Calculated properties

- MoOCl4/Cu(111), clean surface, coverage 1.14 per nm², intact: vdW-DF2 (remark: at best metastable, as a reacted form is lower in r2SCAN+rVV10) shortest bond from adsorbate Cl to surface Cu 2.54 Å